We ran HSE06 hybrid DFT on La7Y24SnO48 (R-3) (remark: the magnetic order is undecided) and found that its magnetic moment is 0.01 Bohr magnetons per atom.
We ran r2SCAN+rVV10 on rhombohedral Rb4MgF6 (R-3c, rhombohedral) and found that its magnetic moment is 0.00 Bohr magnetons per atom.
We ran r2SCAN+rVV10 on vacancy-ordered double perovskite rubidium hexabromopalladate and found that its magnetic moment is 0.00 Bohr magnetons per atom.
We ran HSE06 hybrid DFT on orthorhombic Cd3GaO4 (Pmn21, orthorhombic) and found that its magnetic moment is 0.00 Bohr magnetons per atom.
We ran DFT-LDA on Ta3Al (Cmcm) and found that its magnetic moment is 0.00 Bohr magnetons per atom.
We ran r2SCAN meta-GGA on cubic HfWTc2 (Fm-3m, cubic) and found that its magnetic moment is 0.00 Bohr magnetons per atom.
We ran r2SCAN meta-GGA on Zr3InC (Cmcm) and found that its magnetic moment is 0.00 Bohr magnetons per atom.
When cubic AlTi3N4 (Pm-3m, cubic) is calculated with r2SCAN+rVV10, the magnetic moment is 0.00 Bohr magnetons per atom.
We ran r2SCAN meta-GGA on rhombohedral HoSc2Fe9 (R-3m, rhombohedral) (remark: 4f moments left out) and found that its magnetic moment is 1.57 Bohr magnetons per atom.
We ran r2SCAN+U+rVV10 on NiPt3O6 (Cmmm) and found that its magnetic moment is 0.00 Bohr magnetons per atom.
When tetragonal Y2SnSe (I41/amd, tetragonal) is calculated with r2SCAN+rVV10, the magnetic moment is 0.00 Bohr magnetons per atom.
We ran r2SCAN meta-GGA on orthorhombic Sc3Cu4Ga4 (Immm, orthorhombic) and found that its magnetic moment is 0.00 Bohr magnetons per atom.
When orthorhombic KNd2AgS4 (Cmcm, orthorhombic) is calculated with r2SCAN+rVV10 (remark: 4f moments left out), the magnetic moment is 0.00 Bohr magnetons per atom.
When BaSe3 (P-421m) is calculated with r2SCAN meta-GGA, the magnetic moment is 0.00 Bohr magnetons per atom.
We ran r2SCAN meta-GGA on monoclinic SrWN3 (P21/c, monoclinic) and found that its magnetic moment is 0.00 Bohr magnetons per atom.
We ran r2SCAN+rVV10 on Te6O11Cl2 (Cmcm) and found that its magnetic moment is 0.00 Bohr magnetons per atom.